Compound	Space group	Functional	Bulk modulus [GPa]
SrCoGa4	Pmma	r²SCAN	64
grattarolaite (Fe3O3(PO4))	R3m	r2SCAN+U	155
Sc5SiSe4	I4/m	GGA-PBEsol	87
TaPd2	Immm	r²SCAN	224
AcHg2	P6/mmm	r²SCAN	55
Er4Sb3Te	Pmmm	r2SCAN+D4	69
Pd2Se	Pnma	r2SCAN+rVV10	124
YIrGe	Pnma	r²SCAN	145